Calculated properties

crystal	space group	case	method	remark	result
MnFe<sub>2</sub>Pt<sub>2</sub>Ni intermetallic	P4/mmm	(110) surface plane, 7.6 Å film	vdW-DF2	not the ground state; doubtful: it includes the strain energy of another functional's geometry	γ<sub>surf</sub> 1.37 J/m²
K2ThSnSe4	P2/m	neutral H interstitial, 32-atom cell, from the pure elements	DFT (r2SCAN)	-	formation enthalpy 1.78 eV
NbMo<sub>3</sub>Se<sub>7</sub>Te	P1	-	HSE06+D3(BJ)	-	electronic density of states near the Fermi level (within about 0.4 eV) 0.276 states/eV per atom
GaAl<sub>5</sub>N<sub>5</sub>P	R3	oxygen at the nitrogen position (site 2 of 3), 1 in 10	evGW0@r²SCAN	doubtful	calculated max. energy gap near E<sub>F</sub> 1.641 eV
BeCuSeTe	Cc	-	DFT (r2SCAN)	-	mean interatomic distance between beryllium and its 4 nearest neighbouring atoms 2.341 Å; mean interatomic distance between copper and its 4 nearest neighbouring atoms 2.461 Å
TaWN (tantalum tungsten nitride)	P4/nmm	-	SevenNet-0 (machine-learned potential)	-	ΔE<sub>f</sub> -0.72 eV/atom
Ta<sub>2</sub>NbRu<sub>4</sub>Co<sub>5</sub> intermetallic	Pm	neutral ruthenium-site vacancy (next to 6 Co, 1 Nb, 2 Ru and 3 Ta), 24-atom cell, from the pure elements	rVV10	doubtful: it includes the strain energy of another functional's geometry	formation enthalpy 1.54 eV
Ga5AlAs5Sb	Pm	-	r²SCAN+rVV10	-	calculated max. energy gap near E<sub>F</sub> 0.714 eV; calculated highest occupied to lowest unoccupied eigenvalue gap 0.714 eV
Au<sub>2</sub>In intermetallic	Cmc2<sub>1</sub>	(100) surface plane, 8.8 Å film	DFT (PBEsol)	-	calculated bandgap 0.00 eV
MgLaZnIn intermetallic	F-43m	-	MACE-MPA-0 (machine-learned potential)	without LO-TO splitting	highest-frequency Γ mode without LO–TO splitting 174 cm-1
Sc<sub>4</sub>AgCu intermetallic	P4/mmm	cadmium at the copper position, 1 in 4	DFT (r2SCAN)	doubtful	electronic density of states near the Fermi level (within about 0.4 eV) 0.826 states/eV per atom; total magnetization of the cell 13.19 Bohr magnetons
In<sub>7</sub>GaSe<sub>7</sub>S	Pm	neutral oxygen interstitial, 32-atom cell, from the pure elements	DFT (r2SCAN)	doubtful: it includes the strain energy of another functional's geometry	formation enthalpy -2.23 eV
Ru<sub>2</sub>PtNiAl<sub>4</sub> intermetallic	P4/mmm	-	DFT (LDA)	-	electronic density of states near the Fermi level (within about 0.4 eV) 0.313 states/eV per atom
Cs<sub>2</sub>UO<sub>2</sub>Cl<sub>4</sub>	C2/m	neutral uranium-site vacancy, 36-atom cell, from the pure elements	hybrid DFT (HSE06)	doubtful: it includes the strain energy of another functional's geometry	formation enthalpy 17.20 eV
RhCoP	P4/nmm	(100) surface, 3.5 Å film	r²SCAN+rVV10	-	vacuum work function 4.82 eV
La<sub>2</sub>Ni<sub>3</sub>CuAs<sub>4</sub> (lanthanum nickel copper arsenide)	P-4m2	gold at the copper position, 1 in 4	optPBE-vdW	doubtful: it includes the strain energy of another functional's geometry	ΔE<sub>sub</sub> 0.37 eV
CuInSn<sub>2</sub> intermetallic	P4/mmm	neutral copper-site vacancy, 32-atom cell	DFT (LDA)	-	electronic density of states near the Fermi level (within about 0.4 eV) 0.408 states/eV per atom
Ag<sub>2</sub>CuInSe<sub>4</sub> (silver copper indium selenide)	I-42m	-	r²SCAN+SOC	-	calculated bandgap 0.00 eV
NaBH<sub>3</sub>	P-1	(010) surface plane, 12.7 Å film	HISS	-	calculated minimum direct energy gap 5.790 eV
TaSnSSe<sub>3</sub>	Pm	2D slab, 4 layers	rVV10	-	electronic density of states near the Fermi level (within about 0.2 eV) 0.383 states/eV per atom
thortveitite-type Sc<sub>2</sub>Ge<sub>2</sub>O<sub>7</sub>	-	-	optB88-vdW	-	calculated max. energy gap near E<sub>F</sub> 4.408 eV; calculated highest occupied to lowest unoccupied eigenvalue gap 4.408 eV
HgIn<sub>4</sub>As<sub>4</sub>Se	R3m	lead at the indium position (site 2 of 4), 25% Pb	SCAN+rVV10	-	calculated highest occupied to lowest unoccupied eigenvalue gap 0.000 eV
TiNi<sub>2</sub>ZnAl<sub>4</sub> intermetallic	I4/mmm	tantalum at the titanium position, 1 in 4	DFT (r2SCAN)	-	ΔE<sub>sub</sub> 0.29 eV
Zn<sub>2</sub>SeTe	P3m1	neutral antisite tellurium on the zinc sublattice (next to 3 Se and 1 Te), 36-atom cell, from the pure elements	PET-OMat-S (machine-learned potential)	-	formation enthalpy 2.83 eV